Simulation summary

crystal & case & theory & remark & result \\
\hline
Ir(111)-supported Cu3 cluster & lowest form found, unreacted with the surface & RPBE & the same calculation in r2SCAN+rVV10 missed its lab check & energy per atom to break the cluster up completely into isolated adatoms on the surface 0.14 eV; energy to remove one atom from the cluster as an isolated adatom 0.31 eV; energy per atom relative to the bulk metal 0.15 eV; binding energy per atom relative to free atoms (positive = bound) 2.88 eV \\
Mn_6 cluster on monolayer WS$_{2}$ & lowest form found, unreacted with the surface & HSE06+D3(BJ)//r2SCAN+rVV10 & the same calculation in r2SCAN+rVV10 missed its lab check; the flat form isn't level & energy per atom to break the cluster up completely into isolated adatoms on the surface 0.90 eV; binding energy per atom relative to free atoms (positive = bound) 1.34 eV \\
a 4-atom Ag cluster on monolayer WSe2 & lowest form found, unreacted with the surface & r2SCAN+rVV10 & this method missed its lab check & energy per atom to break the cluster up completely into isolated adatoms on the surface 0.94 eV; energy to remove one atom from the cluster as an isolated adatom 1.48 eV; energy per atom relative to the bulk metal 1.52 eV; binding energy per atom relative to free atoms (positive = bound) 1.65 eV; E$_{frag}$ (2 + 2 atoms, fragments adsorbed) 1.39 eV \\
Rh_3/NH-TiN(111) (full NH layer on the next N sites) & lowest form found, unreacted with the surface & r2SCAN+rVV10 & this method missed its lab check; rests on an intact structure that is metastable against reacting with the surface; an idealized termination & energy per atom to break the cluster up completely into isolated adatoms on the surface 0.47 eV; energy to remove one atom from the cluster as an isolated adatom 1.15 eV; energy per atom relative to the bulk metal 3.04 eV; binding energy per atom relative to free atoms (positive = bound) 2.75 eV \\